First-principles data

When NiSiO3 (nickel metasilicate) (space group No. 15) is calculated with PET-OMat-S (machine-learned potential), the minimum optical phonon frequency ω_min at the Γ point (imaginary modes negative) is 113.6 1/cm.